DFT results

* Cd2HgZn2Se5 [Cm]: PBE density 5.777 g/cm³, mean distance to the nearest neighbour 2.567 Å, lattice constant a 14.09 Å, lattice constant b 4.244 Å, lattice constant c 10.46 Å, β of the conventional cell 119.1 °
* hexagonal MoSeTe [P6₃mc], two-dimensional crystal, number of layers: 1: PET-OMat-S+D3(BJ) (machine-learned potential) formation energy -0.34 eV/atom
* rhombohedral Ge₂SiN₄ [R3m], carbon dopant on a nitrogen site (site 4 of 4), 12.5% C doping: PBEsol lattice constant a 5.707 Å, lattice constant c 14.26 Å, mean distance from the doped site to its 4 nearest neighbours 1.955 Å, change in volume per atom 1.992 %
* delta-Pd₂Al₃ [P-3m1], neutral aluminum-on-palladium antisite, 30-atom supercell, Al-rich conditions: PET-MAD-S 1.6 (machine-learned potential) formation energy 0.07 eV
* ZnO, slab cut parallel to the (110) plane, approximately 10 Å thick: PBE lattice constant a 3.273 Å, lattice constant b 4.629 Å, mean distance to the nearest neighbour 1.952 Å, height between the outermost atoms 8.195 Å
* (001)-oriented orthorhombic CdSnO₃ surface, 8.3 Å thick: PBE surface energy 1.01 J/m2
* HfC, (110) film, about 14 Å thick: revPBE (remark: doubtful) density of states within about 0.2 eV of the Fermi level 0.299 states/eV per atom
* cubic ordered GaAs₀.₇₅P₀.₂₅ [P-43m], neutral phosphorus vacancy, 32-atom simulation cell: PBE mean outward shift of the defect site's first shell of neighbours -0.052 Å, largest shift of a host atom 0.459 Å
* HfTi2N3 [I4/mmm]: PET-MAD-S 1.6 (machine-learned potential) bulk modulus 239 GPa
* CSi5 [P3m1], neutral Si vacancy (site 5 of 5), 24-atom cell: PBEsol (remark: doubtful: the result may have an error that comes from the set-up or the analysis) mean outward shift of the defect site's first shell of neighbours 0.176 Å
* tetragonal Cd₄TeSe₂S [P-42m]: PBE+D3 electron effective mass 0.06 m_e
* (100)-oriented tetragonal Mg₂SnSiN₄ surface [I-4], 4.7 Å thick: PW91 (remark: doubtful: it includes the strain energy of another functional's geometry) surface energy 1.55 J/m2